{"formula": "Nb4Mo3Ru", "sg": "No. 47", "xc": "r2SCAN", "electronic density of states near the Fermi level (within about 0.2 eV) [states/eV per atom]": 0.559}
{"formula": "WHfSi2", "sg": "No. 11", "xc": "optB88-vdW", "electronic density of states near the Fermi level (within about 0.2 eV) [states/eV per atom]": 0.325}
{"formula": "InAu2Sb", "sg": "No. 166", "case": "under uniaxial strain of +0.8% in the [1-100] direction", "xc": "r2SCAN", "electronic density of states near the Fermi level (within about 0.2 eV) [states/eV per atom]": 0.433, "mean Fermi speed [10⁵ m/s]": 11.15, "strain-induced change in total energy [meV atom⁻¹]": 0.100, "uniaxial normal stress (compression negative) [GPa]": 0.222}
{"formula": "Y2RuZn2", "sg": "No. 139", "case": "using the Sc2RuZn2 cell parameters", "xc": "AM05", "electronic density of states near the Fermi level (within about 0.2 eV) [states/eV per atom]": 0.411}
{"formula": "Mg4PdTl", "sg": "No. 97", "xc": "r2SCAN", "electronic density of states near the Fermi level (within about 0.2 eV) [states/eV per atom]": 0.343}
{"formula": "Pd2CuAu", "sg": "P4/mmm", "xc": "MN15-L", "electronic density of states near the Fermi level (within about 0.2 eV) [states/eV per atom]": 0.491, "mean Fermi speed [10⁵ m/s]": 5.808}
{"formula": "TiTa7", "sg": "P4/mmm", "case": "on the lattice of TiMo7", "xc": "r2SCAN", "electronic density of states near the Fermi level (within about 0.2 eV) [states/eV per atom]": 1.300}
{"formula": "CrFe4", "sg": "No. 139", "xc": "TM", "remark": "doubtful", "electronic density of states near the Fermi level (within about 0.2 eV) [states/eV per atom]": 0.776, "spin polarization near EF [%]": 21.70, "maximum atom-resolved spin moment [μB]": 2.409}
{"formula": "W2IrRh", "sg": "No. 65", "xc": "HSE06", "electronic density of states near the Fermi level (within about 0.2 eV) [states/eV per atom]": 0.325, "mean Fermi speed [10⁵ m/s]": 9.353}
{"formula": "CoGaGe", "sg": "No. 216", "xc": "LDA", "electronic density of states near the Fermi level (within about 0.2 eV) [states/eV per atom]": 0.615, "mean Fermi speed [10⁵ m/s]": 6.151, "VRH shear modulus G [GPa]": 47.34, "E_Hill [GPa]": 128.7, "elastic stiffness constant C11 [GPa]": 205.5, "elastic stiffness constant C12 [GPa]": 124.9}
{"formula": "MgMnSn", "sg": "No. 129", "xc": "HSE06", "electronic density of states near the Fermi level (within about 0.2 eV) [states/eV per atom]": 0.270, "spin polarization near EF [%]": -17.26, "maximum atom-resolved spin moment [μB]": 4.405}
{"formula": "CuSn3O4", "sg": "No. 38", "case": "using the CdSn3O4 cell parameters", "xc": "HSE06", "electronic density of states near the Fermi level (within about 0.2 eV) [states/eV per atom]": 0.167}
{"formula": "Ag2Rh5", "sg": "I4/mmm", "case": "+1% uniaxial strain along [001]", "xc": "r2SCAN+D3(BJ)-ATM", "electronic density of states near the Fermi level (within about 0.2 eV) [states/eV per atom]": 1.106, "strain-induced change in total energy [meV atom⁻¹]": 0.827, "uniaxial normal stress (compression negative) [GPa]": 1.801}
{"formula": "PrAuGe", "sg": "P63mc", "xc": "LDA (VWN)", "electronic density of states near the Fermi level (within about 0.2 eV) [states/eV per atom]": 4.201, "spin polarization near EF [%]": 97.88, "maximum atom-resolved spin moment [μB]": 2.034}
{"formula": "HfRu2Sb2", "sg": "I4/mmm", "xc": "PBEsol", "electronic density of states near the Fermi level (within about 0.2 eV) [states/eV per atom]": 0.472}
{"formula": "Nb5Ag", "sg": "Cmmm", "case": "+3% uniaxial strain along [100]", "xc": "vdW-DF", "electronic density of states near the Fermi level (within about 0.2 eV) [states/eV per atom]": 1.014, "strain-induced change in total energy [meV atom⁻¹]": 6.265, "uniaxial normal stress (compression negative) [GPa]": 3.314}
{"formula": "Ti3Ru3BP2", "sg": "No. 189", "case": "using the Sc3Ru3BP2 cell parameters", "xc": "HSE06", "electronic density of states near the Fermi level (within about 0.2 eV) [states/eV per atom]": 0.561}
{"formula": "Ti5AlC2", "sg": "No. 187", "xc": "r2SCAN", "electronic density of states near the Fermi level (within about 0.2 eV) [states/eV per atom]": 0.424}
{"formula": "TaWSe3S", "sg": "No. 6", "case": "under biaxial strain of +1.5% in the (001) plane, other dimensions fixed", "xc": "LDA (VWN)", "electronic density of states near the Fermi level (within about 0.2 eV) [states/eV per atom]": 0.497}
{"formula": "TaRu5Si4", "sg": "No. 123", "xc": "AM05+SOC", "electronic density of states near the Fermi level (within about 0.2 eV) [states/eV per atom]": 0.373}
{"formula": "WRuRhPt", "sg": "No. 47", "xc": "r2SCAN", "electronic density of states near the Fermi level (within about 0.2 eV) [states/eV per atom]": 0.755, "mean Fermi speed [10⁵ m/s]": 3.960, "directionally averaged bare plasma frequency [eV]": 5.379, "product of resistivity and electron mean free path, averaged over directions [10⁻¹⁶ Ω m²]": 8.530}
{"formula": "TaNiAl", "sg": "P-6m2", "xc": "r2SCAN+rVV10", "electronic density of states near the Fermi level (within about 0.2 eV) [states/eV per atom]": 0.794, "mean Fermi speed [10⁵ m/s]": 2.380}
{"formula": "Zr2GaC", "sg": "No. 160", "xc": "LDA", "electronic density of states near the Fermi level (within about 0.2 eV) [states/eV per atom]": 0.392, "mean Fermi speed [10⁵ m/s]": 4.441}
{"formula": "HfCu4Zn", "sg": "No. 216", "xc": "HSE06", "electronic density of states near the Fermi level (within about 0.2 eV) [states/eV per atom]": 0.118}
{"formula": "Cu2CdSnS2Te2", "sg": "Fmm2", "case": "at 2 GPa", "xc": "PBEsol", "electronic density of states near the Fermi level (within about 0.2 eV) [states/eV per atom]": 0.071}
{"formula": "TiSnSe4", "sg": "C2/m", "case": "+1.2% biaxial strain in the (100) plane", "xc": "HSEsol+SOC", "electronic density of states near the Fermi level (within about 0.2 eV) [states/eV per atom]": 0.220}
{"formula": "CaIrB", "sg": "P-6m2", "xc": "PBEsol", "electronic density of states near the Fermi level (within about 0.2 eV) [states/eV per atom]": 0.338, "mean Fermi speed [10⁵ m/s]": 5.512, "VRH shear modulus G [GPa]": 42.16, "E_Hill [GPa]": 113.6, "elastic stiffness constant C11 [GPa]": 241.2, "elastic stiffness constant C12 [GPa]": 167.7}
{"formula": "TiIr", "sg": "No. 123", "xc": "LDA", "electronic density of states near the Fermi level (within about 0.2 eV) [states/eV per atom]": 1.027, "mean Fermi speed [10⁵ m/s]": 4.148, "directionally averaged bare plasma frequency [eV]": 6.267, "ωp (basal plane) [eV]": 5.836, "ωp ∥ c [eV]": 7.050, "product of resistivity and electron mean free path, averaged over directions [10⁻¹⁶ Ω m²]": 6.240}
{"formula": "PdCo8", "sg": "No. 139", "case": "biaxial ε∥ = +2%, (001) plane", "xc": "r2SCAN", "electronic density of states near the Fermi level (within about 0.2 eV) [states/eV per atom]": 0.734, "spin polarization near EF [%]": -62.85, "maximum atom-resolved spin moment [μB]": 1.996, "strain-induced change in total energy [meV atom⁻¹]": 5.290, "mean in-plane stress (negative in compression) [GPa]": 3.543}
{"formula": "MgYIr2Ga2", "sg": "No. 164", "case": "biaxial ε∥ = -2%, (0001) plane", "xc": "LDA+SOC", "electronic density of states near the Fermi level (within about 0.2 eV) [states/eV per atom]": 0.341}
{"formula": "Y2NiCuC", "sg": "No. 123", "xc": "r2SCAN", "electronic density of states near the Fermi level (within about 0.2 eV) [states/eV per atom]": 0.582, "directionally averaged bare plasma frequency [eV]": 4.454, "ωp (basal plane) [eV]": 3.819, "ωp ∥ c [eV]": 5.509, "product of resistivity and electron mean free path, averaged over directions [10⁻¹⁶ Ω m²]": 12.16, "(ρλ)_ab [10⁻¹⁶ Ω m²]": 16.98}
{"formula": "HfNi2Si2", "sg": "No. 139", "case": "P = 5 GPa", "xc": "r2SCAN", "electronic density of states near the Fermi level (within about 0.2 eV) [states/eV per atom]": 0.492}